Computed values

[scalar-relativistic r2SCAN] an isolated pair of neutral Kr and W atoms, lowest electronic state found, relative to the separate atoms (remark: not checked against measurements; lacks spin-orbit coupling, which matters here): interaction energy at a separation of 1.8 Å = 8.879 eV, interaction energy at a separation of 2 Å = 4.255 eV, interaction energy at a separation of 2.2 Å = 2.167 eV, interaction energy at a separation of 2.4 Å = 1.030 eV, interaction energy at a separation of 2.6 Å = 0.491 eV, interaction energy at a separation of 2.8 Å = 0.228 eV
[HISS + transition-state theory with a kT/h prefactor] a Ge dangling bond (backed by two Si and one Ge) near the interface of SiO2 on relaxed Si0.25Ge0.75(001), 0.9 Å into the Si0.25Ge0.75 from interface 1, total charge +1, reaction: Ge-H + H in a bond of the channel → bare Ge + H2 (remark: one path at one site in one model; the same calculation in HSE06 missed its lab check): log10(k_f/s⁻¹) with zero-point energy correction at 125 °C = -3.1, log10(k_f/s⁻¹) with zero-point energy correction at 400 °C = 3.7, log10 k_r (s⁻¹, ZPE-corrected, T = 125 °C) = 6.0, log10 k_r (s⁻¹, ZPE-corrected, T = 400 °C) = 9.1
[ωB97M-V/C-PCM//B3LYP-D4 with no outer waters and a literature proton hydration energy] loss of H⁺ and H2O from [Cu(C2HO4)(H2O)5]⁺ to give [Cu(C2O4)(H2O)4] in water, ligand, in any protonation state: oxalate (remark: the same calculation in ωB97M-V/SMD missed its lab check): acid ionization constant (pK_a) at 25 °C = -5.2
[harmonic transition-state theory on optB88-vdW//rev-vdW-DF2] ring-opening step cyclo[C(C)CHCHCHCHCH]* -> CHCHCHCHCHCC* on the Mo(110) surface (remark: the same calculation in rev-vdW-DF2 missed its lab check on barriers): log10 of the forward rate constant in s⁻¹ at 200 °C = 5.2, log10 of the forward rate constant in s⁻¹ at 300 °C = 6.6, log10 of the forward rate constant in s⁻¹ at 400 °C = 7.6, log10 k_r (s⁻¹) for the reverse reaction at 300 °C = 2.9
[binary-encounter-Bethe (BEB) theory on Hartree-Fock orbitals with an ωB97M-V threshold] gaseous Si(allyl)Cl3, name: (allyl)trichlorosilane (remark: not checked against measurements): peak electron-impact TICS = 18.3 Å², electron energy at the ionization cross section maximum = 73 eV
[ωB97M-V//ωB97X-D3(BJ)] gas-phase dissociation nBuNH2⁺ → CH3CH2CH2CHNH2⁺ + H, parent molecule: butylamine (remark: not checked against measurements): dissociation energy (T = 0 K) = 0.75 eV
[DFT (r2SCAN)] amorphous In-Ga-Zn oxide (In:Ga:Zn = 1:1:2), Ga atom (neighbours O at 1.82, 1.85 and 1.86 Å; nearest metal Ga at 3.04 Å; 1.89 Å from the defect) with the most spin in its sphere at an O vacancy holding one H (charge 0; as H on metal; the missing O was bonded to 2 Ga and 1 Zn; nearest metals Ga at 1.9 Å, Zn at 2.5 Å, Ga at 2.7 Å, Zn at 3.1 Å and Zn at 3.2 Å) (remark: not checked against measurements; a learned potential made the glass; this method's Ga and In couplings were 30 to 70% too small in two measured radicals; the isotropic part lacks core polarization; this form is never the stable one in HSE06): isotropic component of the ⁶⁹Ga hyperfine coupling tensor = 2074 MHz, ⁶⁹Ga hyperfine tensor principal component with the smallest absolute value = 2000 MHz, ⁶⁹Ga HFC tensor principal value of intermediate magnitude = 2001 MHz, ⁶⁹Ga hyperfine tensor eigenvalue of greatest magnitude = 2221 MHz
[ωB97M-V//ωB97X-D3(BJ)] gas-phase ion-pair formation e⁻ + PO(OMe)2 → PO(OMe)⁻ + OCH3⁺ (rearranged) + e⁻ (remark: not checked against measurements): thermochemical threshold E_th(0 K) = 8.69 eV
[hybrid DFT (HSE06)] HfSiO4 [I41/amd], point defect V(Si), charge 0, spin 1, about C1 symmetry, nucleus: O with 1 Si at 1.64 Å and 2 Hf at 2.14 to 2.24 Å, 2.67 Å from the atom with the most spin (remark: a lower, rearranged state exists; the state is in doubt): PAW-sphere p spin population of the atom = 0.014 electrons
[rev-vdW-DF2 with HSE06 band edges] antiferroelectric PbZrO3, point defect Ba(Pb), Wyckoff 4h site, 8 O neighbours at 2.73 Å on average, chemical potentials of the pure elements (remark: not checked against measurements): energy of defect formation with the Fermi level at the gap centre = -4.21 eV, preferred defect charge q with the electron chemical potential at mid-gap = 0.00 e
[harmonic transition-state theory on RPBE//rev-vdW-DF2] surface reaction TiBr4* + AlCl2* → AlBrCl2* + TiBr3* on the Al-terminated γ-TiAl(110) surface (remark: may include the slab's own magnetism): log10 of the backward rate constant in site⁻¹ s⁻¹ at 300 °C and unit coverages = 8.0
[transition-state theory on r2SCAN+rVV10] otherwise hydrogen-terminated Si(001) 2x1 surface, reaction PH3(g) → PH2* + H* (dissociative adsorption) at the two atoms of one dimer (bare Ge and bare Ge), 2.36 nm² slab cell (remark: this method missed its lab check on barriers): log10 r (r in s⁻¹ per free site), from the gas phase at 1 Torr and 400 °C = 3.8, log10 r (r in s⁻¹ per free site), from the gas phase at 1 Torr and 600 °C = 3.5, log10 r (r in s⁻¹ per free site), from the gas phase at 1 Torr and 800 °C = 3.4, log10 r (r in s⁻¹ per free site), from the gas phase at 1 Torr and 1000 °C = 3.3, log10 of the rate constant in s⁻¹ from the adsorbed state at 400 °C = 7.3, log10 of the rate constant in s⁻¹ from the adsorbed state at 600 °C = 8.4
[harmonic transition-state theory on RPBE//rev-vdW-DF2] Co(CO)(NO)(a) → Co(CO)(a) + NO(a) at the Si-terminated CoSi2(111) surface (remark: the saddle has no imaginary mode on a rigid slab): log10 of the forward rate constant in s⁻¹ at 200 °C = 10.6, log10 of the forward rate constant in s⁻¹ at 300 °C = 11.1, log10 of the forward rate constant in s⁻¹ at 400 °C = 11.5, log10 of the backward rate constant in site⁻¹ s⁻¹ at 300 °C and unit coverages = 8.8
[CCSD(T)//ωB97X-D3(BJ)] gaseous pyrrole: VIE = 8.41 eV, adiabatic ionization energy = 8.18 eV
[ωB97M-V/SMD//B3LYP-D4] first transition state in the aqueous oxidation of the Si-Si bond of SiH(OH)-Si on an edge of a ten-atom cage cut from silicon and capped with H, as on a (100) face (a cluster model of silicon) by HO2⁻, 3 further explicit waters, etchant at 1 mol/L, multistep oxidation; at this point: Si-O forms: Wiberg bond order between the central Si and the leaving Si = 0.93, IAO charge on the central Si atom = 0.80 e, IAO charge on the leaving Si = -0.01 e, Wiberg bond order (WBO) of the forming silicon–oxygen bond = 0.16
[hybrid DFT (HSE06)] HfZrO4 [Pc], point defect Y(Hf), total magnetic moment 1 μB for q = 0 and 0 μB for q = -1 (remark: the same atoms are lower as another defect; such energies were too low in their lab check): vertical photoluminescence energy for electron capture at charge 0 = 3.64 eV
[PBEsol on rescaled r2SCAN geometries] AlN [P63mc], (10-10) cleavage through a layer of interstitial H, wurtzite, 6.47 H atoms/nm² (1 per primitive surface cell), charge-neutral supercell, cleaved across an interlayer spacing of 1.79 Å, both faces terminated by Al and N (remark: not checked against measurements): change in rigid work of separation per H atom relative to the pure crystal = -0.97 eV, maximum traction under rigid separation (estimated at the r2SCAN peak-traction opening) = 36.6 GPa, relative change in peak traction compared with the pure crystal, estimated at the r2SCAN peak opening = -13.0 %
[rev-vdW-DF2//r2SCAN+rVV10] Si(100) 2×1 with both atoms of every dimer bearing one H, etch step (*Si)SiF3 → *SiF + SiF2(g) (SiF2 leaving; once the site has reacted with 2 HF), lateral cell area of 1.18 nm² (remark: r2SCAN+rVV10 missed its lab check on barriers): activation energy = 1.91 eV, reverse barrier from the adsorbed products = 0.39 eV, effective barrier including desorption, defined as the largest rise from any state to a later state = 1.91 eV
[r2SCAN with HSE06 band edges + a hydrogenic model with r2SCAN's band mass] 3C-SiC, point defect Ta(C), under the most favourable growth conditions for the dopant, Δμ_Ta = -0.98 eV and Δμ_C = -0.39 eV relative to the elemental phases (remark: not converged with the cell's size; not checked against measurements): defect formation energy ΔH_D,q (q = 0, E_F = E_V) = 9.76 eV
[optB88-vdW//r2SCAN+rVV10] bare Co(0001), reaction AcOH → OAc* + H* (by O-H scission; AcOH = acetic acid), 0.84 nm² cell (remark: not checked against measurements): reaction energy before product desorption, relative to the separated reactants, with the surface annealed = -1.46 eV
[PBEsol + Kubo-Greenwood] amorphous phase of Cu65N35, melt-quenched, frozen ions (remark: the same calculation in r2SCAN missed its lab check on glasses; the cells have too few levels near the Fermi level for a sure extrapolation; the true value may be far higher, owing to localization; some light atoms bonded to each other; partly a metal with trapped N2 molecules; its elements have begun to separate, so it may depend on the cell's size; not fully relaxed; a learned potential made the glass): zero-temperature resistivity = 771 μΩ cm
[DFT-PBEsol] Be-substituted rocksalt MgO (1 Be_Mg per 16-f.u. cell), (001) film at +2% biaxial strain, space group Cm, pseudocubic axes a ≤ b, single domain at 0 K and fixed strain (remark: not checked against measurements; r2SCAN+rVV10 misses the rise in permittivity seen in real (Be,Mg)O films): effective dielectric constant perpendicular to the film plane over a ±1 MV/cm field range = 9.10, induced OOP polarization at 1 MV/cm (dielectrically stiffer sense) = 0.71 μC/cm², out-of-plane W_st at 1 MV/cm (stiffer field polarity) = 0.36 J/cm³
[B2GP-PLYP-D3(BJ)//ωB97X-D3(BJ)] gaseous Te(vinyl)Cl, name: chloro(vinyl)tellurium (remark: not checked against measurements): VIE = 8.20 eV, adiabatic ionization energy = 8.17 eV, EA (vertical) = 0.52 eV, electron affinity (adiabatic) = 1.62 eV, VDE (anion) = 2.62 eV
[DFT (r2SCAN)] wurtzite ZnO with lanthanum substituted on 12.5% of cation sites and a compensating cation-vacancy concentration of 6.25% of cation sites, relaxed lattice parameters and positions (zero stress), one Zn39La6O48 SQS, no configurational averaging (remark: not checked against measurements): longitudinal acoustic velocity along c (open circuit) = 5.62 km s⁻¹